Computed values

When the band of the skeletal bend at Si bonded to two C, N and O (mixed with the Hf-O stretch of O bonded to Hf and Si; the higher in wavenumber of 2 such; one mode per cell) at the reacting site after the step O-H* + SiMe2(NMe2)2 → O-SiMe2(NMe2)* + HNMe2 on hydroxylated monoclinic HfO2(-111), with 2.3 terminal OH and 2.3 bridging OH per nm² (1.3 nm² cell) is calculated with r²SCAN+rVV10 (remark: the product may have lower forms; less sure, as it couples to atoms that were held), the share of the assigned vibration in the band is 34 %.

When the band of the wag of SiH2 bonded to C and Ge (mixed with the rock of CH3 bonded to Si; one mode per cell) at the reacting site after the step SiH3CH3(g) → SiH2CH3* + H* (at neighbouring atoms of two dimers in one row (bare Ge and bare Ge)) on adsorbate-free Si(001)-(2x1) (in-plane cell area of 2.4 nm²) is calculated with r²SCAN+rVV10 (remark: the product may have lower forms), the share of the assigned vibration in the band is 46 %.

We ran r²SCAN+rVV10 on the band of the symmetric Si-O stretch of O bonded to two Si (mixed with the symmetric Si-C stretch of CH3 bonded to Si; rock of CH3 bonded to Si; one mode per cell) at the reacting site after the step O-H* + SiMe2(NMe2)2 → O-SiMe2(NMe2)* + HNMe2 on low-cristobalite SiO2(101) (single-silanol coverage: 4.9 nm⁻²) (in-plane cell area of 1.6 nm²) (remark: the product may have lower forms; less sure, as it couples to atoms that were held) and found that its share of the assigned vibration in the band is 23 %.

When the band of the umbrella of CH3 bonded to C (mixed with the wag of CH2 bonded to C and N; 6 modes per cell) at the reacting site after the step Hf(NEtMe)4 → Hf(NEtMe)3* + NEtMe* on bare (0001) surface of β-Si3N4 (in-plane cell area of 1.5 nm²) is calculated with r²SCAN+rVV10 (remark: the product may have lower forms), the share of the assigned vibration in the band is 56 %.

We ran r²SCAN+rVV10 on the band of the wag of OH2 bonded to Al (the lower in wavenumber of 2 such; one mode per cell) on AlN(0001) with OH and H2O coadsorbed in a 3:1 ratio and occupying all top-layer Al sites (in-plane cell area of 1.0 nm²) (remark: the slab has an unscreened polarization field; noisy force constants) and found that its share of the assigned vibration in the band is 72 %.

When the band of the rock of CH3 bonded to C (the 2nd highest in wavenumber of 4 such; 3 modes per cell) at the reacting site after the step Ge-H* + Hf(NEtMe)4 → Ge-Hf(NEtMe)3* + HNEtMe on Ge(100)-(2×1) with the dangling bond of each dimer atom saturated by H (in-plane cell area of 1.3 nm²) is calculated with r²SCAN+rVV10 (remark: the product may have lower forms), the share of the assigned vibration in the band is 25 %.

We ran r²SCAN+rVV10 on the band of the wag of H bonded to two Ga (mixed with the bend of GaH bonded to three N; one mode per cell) at the reacting site after the step H2(g) → H* + H* (at an adatom and the nearest rest atom (bare Ga and bare Ga)) on clean GaN(0001)-2×2 with Ga adatoms (in-plane cell area of 1.0 nm²) (remark: the product may have lower forms; less sure, as it couples to atoms that were held) and found that its share of the assigned vibration in the band is 68 %.